Computed values

Q: What does HSEsol give for AgCuS$_{4}$Sc$_{2}$ (P3m1, No. 156)?
A: The net moment is 0.00 μB per atom.

Task: estimate the HSE06+D3 result for K$_{2}$O$_{3}$Pb (Cmc2$_{1}$, No. 36).
Answer: net moment 0.00 μB per atom

Task: estimate the r2SCAN+D4 result for imiterite (Ag2HgS2) (P21/c).
Answer: net moment 0.00 μB per atom

Task: estimate the DFT-r2SCAN result for N$_{2}$Re (P2$_{1}$/c, No. 14).
Answer: net moment 0.00 μB per atom

Q: What does r2SCAN+rVV10 give for Ac$_{2}$CsCuSe$_{6}$ (C2/m, No. 12)?
A: The net moment is 0.00 μB per atom.

Task: estimate the r2SCAN+U result for MnO (P$\bar{6}$m2, No. 187).
Answer: net moment 0.00 μB per atom

Q: What does DFT-r2SCAN give for Ni3Cu (Pm-3m)?
A: The net moment is 0.43 μB per atom.

Q: What does r2SCAN+U give for MnO$_{2}$Ra (Cmce, No. 64)?
A: The net moment is 0.00 μB per atom.